First-principles data

According to r2SCAN+rVV10, TaCl5 adsorbed on bare anatase TiO2(101) (coverage 0.86 per nm², intact) has a q<sub>ads</sub> (Bader, net) of -0.11 e and a vacuum-level change caused by the adsorbate of 0.73 eV.

According to HSE06 on r2SCAN geometries, a Zn atom (bonded to 4 O; to 5 O without the defect; 3.96 Å from the defect) at an O vacancy holding one H (charge +1; as H on metal; the missing O was bonded to 1 In and 2 Ga; nearest metals Ga at 1.5 Å, Ga at 2.0 Å, In at 2.5 Å, In at 3.2 Å and Ga at 3.6 Å) in non-crystalline InGaZnO<sub>4</sub> formed by cooling at 3 kelvin per picosecond (remark: such values missed their lab check; a learned potential made the glass; includes a lasting rearrangement of the glass) has a ⁶⁷Zn quadrupolar coupling constant C_Q of -27.2 MHz.